Computed values

PBEsol predicts that Ti₅Cu₈Ga₃ (#221) has a K0 of 149 GPa.
r2SCAN+rVV10 predicts that NaSrAuHgAs₂ (#11) has a K0 of 44 GPa.
r²SCAN gives Fe₇CuAl₁₄ (#123) a K0 of 127 GPa.
r²SCAN gives MgGeN₂ (#166) a K0 of 209 GPa.
r²SCAN predicts that Cu₃Mg₂GaO₈ (#212) has a K0 of 175 GPa.
r²SCAN gives LiNbCrB₆ (#194) (nonmagnetic calculation) a K0 of 245 GPa.
r²SCAN gives AlB₂O₄(OH) (#14) a K0 of 187 GPa.
r²SCAN predicts that V₃Fe₄Ga (#229) has a K0 of 127 GPa.
r²SCAN predicts that CsFe₂P₄ (#70) has a K0 of 56 GPa.
r²SCAN gives ordered Mg₀.₅Zn₀.₅O (#156) a K0 of 137 GPa.
r²SCAN gives Sc₅Ti₁₀N₁₈ (#12) a K0 of 208 GPa.
r2SCAN+U+rVV10 gives MoF₄ (#43) a K0 of 31 GPa.
r2SCAN+U gives β-Ni₂P₂O₇ a K0 of 150 GPa.
r²SCAN predicts that Ba₂CrRuO₆ (#166) has a K0 of 116 GPa.
r²SCAN predicts that Ti₄Mn₆AlGe (#107) has a K0 of 79 GPa.
r²SCAN predicts that Fe₃Al₂B₂ (#65) has a K0 of 173 GPa.